First-principles data

Al2Cu [I4/mcm], solute In atoms, Δμ_i ≤ 0 and vacancy E_f ≥ 0 as the only bounds on the rich limits, no limits from other compounds | PBEsol on r2SCAN geometries (remark: the same calculation in r2SCAN missed its lab check) | equilibrium activation energy Q for diffusion via Al vacancies in the Cu-rich limit, measured from its lowest-energy site: 1.75 eV | equilibrium activation energy Q for diffusion via Al vacancies in the Al-rich limit, measured from its lowest-energy site: 2.01 eV
ScAl3 [Pm-3m], solute Ni atoms, Δμ_i ≤ 0 and vacancy E_f ≥ 0 as the only bounds on the rich limits, no limits from other compounds | RPBE on r2SCAN geometries (remark: the same calculation in r2SCAN missed its lab check) | equilibrium activation energy Q for diffusion via Al vacancies in the Al-rich limit, measured from its lowest-energy site: 2.52 eV | equilibrium activation energy Q for diffusion via Al vacancies in the Sc-rich limit, measured from its lowest-energy site: 1.94 eV